Calculated properties

With LAK, we obtain for Li₃PTeSe₃ (Cm) ((100)-plane biaxial strain: +0.75%) a computed minimum direct band gap of 2.229 eV.
With DFT-HSE06, we obtain for HfZr2GeO8 (C2/m) a computed minimum direct band gap of 3.866 eV.
Calculations on K₂SrTa₂O₇ (potassium strontium tantalum oxide) (I4/mmm) (at a pressure of 3 GPa) with DFT-r2SCAN yield a computed minimum direct band gap of 3.039 eV.
Calculations on YVSe₄ (yttrium vanadium selenide) (I4₁/a) with HLE17 yield a computed minimum direct band gap of 0.325 eV.
Calculations on dolomite-type BaB₂SnO₆ (-1.5% biaxial strain parallel to (0001), zero out-of-plane strain) with DFT-HSE06 yield a computed minimum direct band gap of 6.273 eV.
With DD-r2SCANH+SOC, we obtain for gallium orthovanadate (P2/c) (at the lattice parameters of GaTaO₄) a computed minimum direct band gap of 3.095 eV.
In the lab, Ga0.5In0.5Sb (alloy, F-43m) shows a band gap of 0.43 eV. Calculations on InGaSb2 (P3m1) with DFT-HSE06 yield a computed minimum direct band gap of 0.154 eV.
With DFT-r2SCAN, we obtain for ordered KSbS₀.₅TeSe₀.₅ (P1) a computed minimum direct band gap of 1.347 eV.
With HSE06+D3(BJ), we obtain for NSe₂O (P-1) (at a pressure of 1 GPa) a computed minimum direct band gap of 1.976 eV.
With DD-r2SCANH, we obtain for Pb₆SiO₈ (F-43m) (at the lattice parameters of Sn₆SiO₈) a computed minimum direct band gap of 3.667 eV and a median optical excitation energy of 7.040 eV.
Measurements on MgTiO3 (R-3) find a band gap of 3.7 eV (298 K). Calculations on magnesium titanium trioxide perovskite (Pnma) with r2SCAN0+SOC yield a computed minimum direct band gap of 5.131 eV.
With DFT-HSE06, we obtain for ordered Ba₀.₅Ca₀.₅InAlTe₄ (P422) ((001)-plane biaxial strain: -1%) a computed minimum direct band gap of 1.695 eV.